Calculated properties

Q: What does HSE give for Cu$_{Rh}$ in Rh$_4$YGe$_2$ in P4$_2$/mnm (sublattice concentration 1/16) (remark: doubtful: it includes the strain energy of another functional's geometry)?
A: The substitutional energy is 0.72 eV.

Q: What does r²SCAN+D3(BJ) give for an Al$_2$InN$_3$(010) slab in Cc (9.7 Å thin film)?
A: The surface energy γ is 2.30 J/m².

Q: What does HSEsol give for BiScSr$_2$O$_6$ in R-3?
A: The calculated E$_g$ (direct) is 3.922 eV.

Task: estimate the PBEsol+DMFT result for Ru substituting for V in Ta2VO6 in P42/mnm (1 in 4) (remark: not the ground state).
Answer: largest persistent d-electron local moment in the paramagnet 2.894 μ_B and largest instantaneous d-shell magnetic moment 2.995 μ_B

Task: estimate the HSE result for an IrRu(11-20) slab in P-6m2 (4.1 Å thin film).
Answer: work function 4.57 eV

Q: What does HSE06+D3 give for a two-dimensional structure of cadmium(II) bromide in R-3m (3-layer slab)?
A: The mean nearest-neighbour distance is 2.793 angstrom, the out-of-plane distance between the outermost atoms is 15.98 angstrom and the average interlayer distance d is 6.437 angstrom.

Q: What does GGA-PBEsol give for Sc6Ru5Co in Immm?
A: The lowest zone-centre optic mode frequency (negative when imaginary) is 119.0 cm⁻¹.

Q: What does r²SCAN give for an Al$_6$Cu(101) slab in I4/mmm (8.4 Å thin film)?
A: The density of electronic states g(E) within roughly 0.2 eV on either side of the Fermi level is 0.375 states/eV per atom.

Q: What does HSE give for Va$_{P}^{×}$ (site 3 of 5) in Al$_3$In$_3$P$_5$As in Pmm2 (24-atom simulation cell, with respect to the elemental phases) (remark: doubtful: it includes the strain energy of another functional's geometry)?
A: The formation energy E$_f$ is 4.39 eV.

Task: estimate the SCAN result for GaInAlTe$_3$ in C2/m (remark: doubtful: it includes the strain energy of another functional's geometry).
Answer: mixing energy relative to In$_2$GaTe$_3$ and Al$_2$GaTe$_3$ in the C2/m structure 1.383 meV per atom

Q: What does MS2 give for HgCd$_3$S$_4$ in Amm2?
A: The electron band mass is 0.10 m0.

Task: estimate the GGA-PBEsol result for Pt$_{Fe}$ (site 1 of 2) in ferroferric oxide in Amm2 (sublattice concentration 1/18) (remark: doubtful: it relaxed to a cell whose proportions differ from the given one's by over 8%).
Answer: density of electronic states g(E) within roughly 0.4 eV on either side of the Fermi level 0.578 states/eV per atom, degree of spin polarisation around E$_F$ 1.46 %, total spin magnetic moment of the cell 4.326 μ_B and highest spin moment of any atom 3.586 μ_B